Calculated properties

r²SCAN+rVV10 with HSE06 band edges predicts that the interface between Ag(001) and rhombohedral trifluoride-type AlF3(10−10) has an electron barrier of 2.03 eV.
r²SCAN+rVV10 with HSE06 band edges gives YGe(001) on top of BaB2O4(11-20) (remark: this method failed a lab check: a barrier's change between two metals on one substrate) an electron barrier of 1.59 eV and a hole barrier of 5.14 eV.
r²SCAN+rVV10 with HSE06 band edges predicts that the interface between Zn(0001) and rock salt-type KCl(001) has an electron barrier of 3.02 eV.
r²SCAN with HSE06 band edges predicts that Bi on H-terminated diamond(110) (remark: this method failed its lab check) has an electron barrier of 4.83 eV and a hole barrier of 0.47 eV.
r²SCAN+rVV10 with HSE06 band edges predicts that I41/amd Sn(100) on Pnma GeS(100) (remark: this method failed a lab check: a barrier's change between two metals on one substrate) has an electron barrier of 0.68 eV and a hole barrier of 1.01 eV.
r²SCAN with HSE06 band edges predicts that the Dy/InAlP2(110) contact (remark: this method failed a lab check: a barrier's change between two contacts on one III–V crystal; this method failed a lab check: a barrier's change between two nitrides or other such compounds on Si or Ge; 4f levels left out) has an electron barrier of 0.65 eV and a hole barrier of 1.58 eV.
r²SCAN with HSE06 band edges gives Co2B on AlN(0001) (remark: this method failed its lab check) an electron barrier of 2.91 eV and a hole barrier of 2.69 eV.
DFT-r2SCAN predicts that B-for-Si substitution at the TiSi2(311)/Si(111) interface, TiSi2 in the C54 phase (1.3·10¹⁴ at./cm²) (remark: another sort of site lies lower; a nearly equal site gives another shift; a lone dopant may differ; an idealized interface; this method failed its lab check) has an electron barrier of 0.41 eV and a hole barrier of 0.37 eV.
DFT-HSE06 gives F as an interstitial at the interface of C49-TiSi2(131) on Si(111) (1.3×10¹⁴ per cm²) (remark: another sort of site lies lower; a lone dopant may differ; an idealized interface; the same calculation in r2SCAN failed its lab check) an electron barrier of 0.72 eV and a hole barrier of 0.43 eV.
r²SCAN with HSE06 band edges predicts that the CuSe2/AlN(0001) contact (remark: this method failed its lab check) has an electron barrier of 2.66 eV and a hole barrier of 2.95 eV.
r²SCAN+rVV10 with HSE06 band edges predicts that TiSi2(111) (Fddd) on top of cubic La2O3(110) (remark: this method failed a lab check: a barrier's change between two metals on one substrate) has an electron barrier of 1.97 eV and a hole barrier of 2.94 eV.
r²SCAN+rVV10 with HSE06 band edges gives Rh(001) on TiO2-ended SrTiO3(001) (cubic perovskite structure) an electron barrier of 0.78 eV.
r²SCAN with HSE06 band edges predicts that HfSi2 on N-terminated diamond(001) (remark: this method failed its lab check) has an electron barrier of 2.75 eV and a hole barrier of 2.55 eV.
r²SCAN+rVV10 with HSE06 band edges predicts that Nb2C(011) on top of Hg2GeSe4(001) (remark: this method failed a lab check: a barrier's change between two metals on one substrate) has an electron barrier of 0.11 eV and a hole barrier of 1.01 eV.
r²SCAN+rVV10 with HSE06 band edges predicts that TaSb2(20-1) on top of GdAlO3(001) (remark: this method failed a lab check: a barrier's change between two metals on one substrate; 4f levels left out) has an electron barrier of 3.35 eV and a hole barrier of 3.49 eV.
r²SCAN with HSE06 band edges predicts that the LaZn/6H-SiC(000-1) contact (remark: this method failed its lab check) has an electron barrier of 1.87 eV and a hole barrier of 1.04 eV.
r²SCAN with HSE06 band edges predicts that the TiAl/InP(100) contact (remark: this method failed a lab check: a barrier's change between two contacts on one III–V crystal; this method failed a lab check: a barrier's change between two nitrides or other such compounds on Si or Ge) has an electron barrier of 0.15 eV and a hole barrier of 1.19 eV.
r²SCAN+rVV10 with HSE06 band edges gives Hf5Te4(110) on top of LiNbO2(0001) (remark: this method failed a lab check: a barrier's change between two metals on one substrate) an electron barrier of 2.17 eV and a hole barrier of 0.19 eV.
r²SCAN with HSE06 band edges predicts that YS on O-terminated diamond(001) (remark: this method failed its lab check) has an electron barrier of 4.70 eV and a hole barrier of 0.59 eV.
r²SCAN+rVV10 with HSE06 band edges predicts that P63/mmc Hf(0001) on Fm-3m Li3Sb(111) (remark: this method failed a lab check: a barrier's change between two metals on one substrate) has an electron barrier of -0.15 eV and a hole barrier of 1.17 eV.
r²SCAN+rVV10 with HSE06 band edges predicts that MnBi(10-10) on top of CrN(100) (remark: this method failed a lab check: a barrier's change between two metals on one substrate) has an electron barrier of 0.65 eV and a hole barrier of 0.97 eV.
r²SCAN+rVV10 with HSE06 band edges gives Pt2Si3(0001) on top of Ca4Bi2O(001) (remark: this method failed a lab check: a barrier's change between two metals on one substrate) an electron barrier of 0.90 eV and a hole barrier of 0.02 eV.
r²SCAN+rVV10 with HSE06 band edges predicts that Co2MnSi(111) on top of Ho2O2Se(0001) (remark: this method failed a lab check: a barrier's change between two metals on one substrate; 4f levels left out) has an electron barrier of 1.15 eV and a hole barrier of 1.82 eV.
r²SCAN+rVV10 with HSE06 band edges gives Mo2N(001) on top of CaO(100) (remark: this method failed a lab check: a barrier's change between two metals on one substrate) an electron barrier of 1.49 eV and a hole barrier of 3.82 eV.
r²SCAN with hybrid band edges predicts that amorphous Ta0.7B0.3O2.2 on 4H-SiC (remark: a learned potential made the glass; this method failed a lab check: barrier for electrons) has an electron barrier of 0.545 eV.
r²SCAN+rVV10 with HSE06 band edges predicts that Fm-3m Pt(100) on C2/m MgMoO4(110) (remark: this method failed a lab check: a barrier's change between two metals on one substrate) has an electron barrier of 1.65 eV and a hole barrier of 3.46 eV.
r²SCAN with HSE06 band edges gives the Er/AlSb(110) contact (remark: this method failed a lab check: a barrier's change between two contacts on one III–V crystal; this method failed a lab check: a barrier's change between two nitrides or other such compounds on Si or Ge; 4f levels left out) an electron barrier of 0.71 eV and a hole barrier of 0.86 eV.
r²SCAN+rVV10 with HSE06 band edges gives the Zn(10-10)–1L-MoSSe (S side down) interface (remark: this method failed a lab check: a barrier's change between two contacts, against spectra) an electron barrier of 0.342 eV and a hole barrier of 1.605 eV.
r²SCAN with HSE06 band edges gives the V/CdZnTe2(110) contact (remark: this method failed a lab check: a barrier's change between two contacts on one III–V crystal; this method failed a lab check: a barrier's change between two nitrides or other such compounds on Si or Ge) an electron barrier of 0.27 eV and a hole barrier of 1.20 eV.
r²SCAN with HSE06 band edges gives the V3Si/6H-SiC(0001) contact (remark: this method failed its lab check) an electron barrier of 0.32 eV and a hole barrier of 2.59 eV.
r²SCAN+rVV10 with HSE06 band edges predicts that P42/n Zr3Si(100) on Pnma Sb2S3(100) (remark: this method failed a lab check: a barrier's change between two metals on one substrate) has an electron barrier of 0.69 eV and a hole barrier of 1.10 eV.
r²SCAN with HSE06 band edges gives VPd3 on InP(110) (remark: this method failed its lab check) an electron barrier of 0.43 eV and a hole barrier of 0.91 eV.